Simulation summary

r²SCAN run on NaTl7U2O10 in P1 finished: magnetic moment per atom = 0.0 Bohr magnetons per atom
r²SCAN run on Ti2MoB4C in P-6m2 finished: magnetic moment per atom = 0.0 Bohr magnetons per atom
r²SCAN run on Co8Al7 in I4/mmm (remark: the magnetic order is undecided) finished: magnetic moment per atom = 0.0 Bohr magnetons per atom
r²SCAN run on Y2RhSe in R-3m finished: magnetic moment per atom = 0.0 Bohr magnetons per atom
r²SCAN+rVV10 run on Zn4GeTe5 in P3m1 finished: magnetic moment per atom = 0.0 Bohr magnetons per atom
r²SCAN+rVV10 run on Li3GdN2 in Ia-3 finished: magnetic moment per atom = 0.0 Bohr magnetons per atom
r²SCAN+rVV10 run on Mg25SnSe27 in I4mm finished: magnetic moment per atom = 0.0 Bohr magnetons per atom
r²SCAN run on ZrIrPt2 in P4/mmm finished: magnetic moment per atom = 0.0 Bohr magnetons per atom
r²SCAN run on CrTi2O5 in Cmcm finished: magnetic moment per atom = 0.5 Bohr magnetons per atom
r²SCAN run on LiGaS2 in Pna21 finished: magnetic moment per atom = 0.0 Bohr magnetons per atom
LDA run on La4Si4O13 in P-1 finished: magnetic moment per atom = 0.0 Bohr magnetons per atom
HSE run on ThZr2O6 in C2/m finished: magnetic moment per atom = 0.0 Bohr magnetons per atom
r²SCANh run on Y16AuGa15O48 in P-1 finished: magnetic moment per atom = 0.0 Bohr magnetons per atom
r²SCAN run on Hf2Zr3Ru4Pt2 in I4/mmm finished: magnetic moment per atom = 0.0 Bohr magnetons per atom
r²SCAN+rVV10 run on germanium(II) selenide in Pmmn finished: magnetic moment per atom = 0.0 Bohr magnetons per atom
r²SCAN+rVV10 run on CsY2Te3 in P-6m2 (remark: the magnetic order is undecided) finished: magnetic moment per atom = 0.0 Bohr magnetons per atom
r²SCAN run on CuAuGa2O4 in P-6m2 finished: magnetic moment per atom = 0.0 Bohr magnetons per atom
r²SCAN run on Ag3Ge5As6 in I-43m finished: magnetic moment per atom = 0.0 Bohr magnetons per atom
r²SCAN+rVV10 run on Ga3IO8 in P-421m finished: magnetic moment per atom = 0.0 Bohr magnetons per atom
r²SCAN+rVV10 run on LuScSb2 in P-3m1 finished: magnetic moment per atom = 0.0 Bohr magnetons per atom
HSE run on Zn3Al4O9 in P-1 finished: magnetic moment per atom = 0.0 Bohr magnetons per atom
HSE run on chalcopyrite zinc silicon nitride finished: magnetic moment per atom = 0.0 Bohr magnetons per atom
r²SCAN run on ZnHf2O5 in Cmcm finished: magnetic moment per atom = 0.0 Bohr magnetons per atom
r²SCAN run on SrRh4Si3 in P4/mmm finished: magnetic moment per atom = 0.0 Bohr magnetons per atom